* C14H10P4 (P-1): rVV10 (remark: without LO-TO splitting) maximum zone-center phonon frequency (no LO-TO splitting) 3094 cm⁻¹
* Sc3Rh2Ag3 (P-62m): SevenNet-l3i5 (machine-learned potential) (remark: without LO-TO splitting) maximum zone-center phonon frequency (no LO-TO splitting) 230 cm⁻¹
* RhCo2Pt2Al5 (P4/mmm): MACE-MPA-0 (machine-learned potential) (remark: without LO-TO splitting) maximum zone-center phonon frequency (no LO-TO splitting) 352 cm⁻¹
* CuZr (Pm-3m), +4.5% axial strain in the [111] direction: MACE-MPA-0 (machine-learned potential) (remark: without LO-TO splitting) maximum zone-center phonon frequency (no LO-TO splitting) 137 cm⁻¹
* CaLaY2Te4 (P2/m): PET-OMAD-S (machine-learned potential) (remark: without LO-TO splitting) maximum zone-center phonon frequency (no LO-TO splitting) 178 cm⁻¹
* BeCd3Se2Te2 (Pmm2): SG4 (remark: without LO-TO splitting) maximum zone-center phonon frequency (no LO-TO splitting) 438 cm⁻¹
* GeSc2S2Te2 (Imm2): PET-OMAD-S (machine-learned potential) (remark: without LO-TO splitting) maximum zone-center phonon frequency (no LO-TO splitting) 288 cm⁻¹
* C3H9In (P42/n), at 3 GPa: rVV10 (remark: without LO-TO splitting) maximum zone-center phonon frequency (no LO-TO splitting) 3128 cm⁻¹
* HgAsP (R3m): DFT-LDA (remark: without LO-TO splitting) maximum zone-center phonon frequency (no LO-TO splitting) 405 cm⁻¹
* GeClF3 (Cmc21), at 4 GPa: MACE-MPA-0+D3(BJ) (machine-learned potential) (remark: without LO-TO splitting) maximum zone-center phonon frequency (no LO-TO splitting) 681 cm⁻¹
* WPd3 (Pm-3n): HSE06 hybrid DFT (remark: without LO-TO splitting) maximum zone-center phonon frequency (no LO-TO splitting) 363 cm⁻¹
* HfMoNb (I4mm): PET-OMAD-S (machine-learned potential) (remark: without LO-TO splitting) maximum zone-center phonon frequency (no LO-TO splitting) 229 cm⁻¹
* HgInPSe (R3m): PET-OMat-S (machine-learned potential) (remark: without LO-TO splitting) maximum zone-center phonon frequency (no LO-TO splitting) 285 cm⁻¹
* C4HP5 (P21/c): rVV10 (remark: without LO-TO splitting) maximum zone-center phonon frequency (no LO-TO splitting) 2234 cm⁻¹
* Bi3InS6 (R3m): MACE-MPA-0+D3(BJ) (machine-learned potential) (remark: without LO-TO splitting) maximum zone-center phonon frequency (no LO-TO splitting) 324 cm⁻¹
* LaAuAl (C2/m): MACE-MPA-0 (machine-learned potential) (remark: without LO-TO splitting) maximum zone-center phonon frequency (no LO-TO splitting) 275 cm⁻¹
* Y2Co2CIn2 (C2/m): PET-OMat-S (machine-learned potential) (remark: without LO-TO splitting) maximum zone-center phonon frequency (no LO-TO splitting) 898 cm⁻¹
* FeRh2Ga3 (P4/mmm): HSE06 hybrid DFT (remark: without LO-TO splitting) maximum zone-center phonon frequency (no LO-TO splitting) 280 cm⁻¹
* K3Ba6SbP2O3 (C2/m): MACE-MPA-0 (machine-learned potential) (remark: without LO-TO splitting) maximum zone-center phonon frequency (no LO-TO splitting) 342 cm⁻¹
* Fe5GaSi2 (I4/mmm): DFT-LDA (remark: without LO-TO splitting) maximum zone-center phonon frequency (no LO-TO splitting) 391 cm⁻¹
* As3N5 (C2/c): PET-MAD-S 1.6 (machine-learned potential) (remark: without LO-TO splitting) maximum zone-center phonon frequency (no LO-TO splitting) 1237 cm⁻¹
* C8H5NiS5 (P21), at 6 GPa: r²SCAN+D3(BJ) (remark: without LO-TO splitting) maximum zone-center phonon frequency (no LO-TO splitting) 3306 cm⁻¹
* FePtPd2 (P3m1): SevenNet-l3i5 (machine-learned potential) (remark: without LO-TO splitting) maximum zone-center phonon frequency (no LO-TO splitting) 334 cm⁻¹
* TaV6 (I4/mmm): PET-MAD-S 1.6 (machine-learned potential) (remark: without LO-TO splitting) maximum zone-center phonon frequency (no LO-TO splitting) 243 cm⁻¹
* In2CuCrS4 (Amm2): MACE-MPA-0 (machine-learned potential) (remark: without LO-TO splitting) maximum zone-center phonon frequency (no LO-TO splitting) 262 cm⁻¹
* Zr3Fe2Cu (Cmmm): PET-OMat-S (machine-learned potential) (remark: without LO-TO splitting) maximum zone-center phonon frequency (no LO-TO splitting) 221 cm⁻¹
* ordered Li2ScAlSe1.5S2.5 (P1): PET-MAD-S 1.6+D3(BJ) (machine-learned potential) (remark: without LO-TO splitting) maximum zone-center phonon frequency (no LO-TO splitting) 441 cm⁻¹
* Ir5Ni7 (P3m1): SevenNet-0 (machine-learned potential) (remark: without LO-TO splitting) maximum zone-center phonon frequency (no LO-TO splitting) 266 cm⁻¹
* KPb3 (R-3m): PET-OMAD-S (machine-learned potential) (remark: without LO-TO splitting) maximum zone-center phonon frequency (no LO-TO splitting) 129 cm⁻¹
* Hg5ZnS3Se3 (P3m1): PET-OMat-S (machine-learned potential) (remark: without LO-TO splitting) maximum zone-center phonon frequency (no LO-TO splitting) 287 cm⁻¹
* FeGe2 (P42/mnm): GGA-PBEsol (remark: without LO-TO splitting) maximum zone-center phonon frequency (no LO-TO splitting) 358 cm⁻¹
* Pt2Co2GeSi3 (Pm): MACE-MPA-0 (machine-learned potential) (remark: without LO-TO splitting) maximum zone-center phonon frequency (no LO-TO splitting) 374 cm⁻¹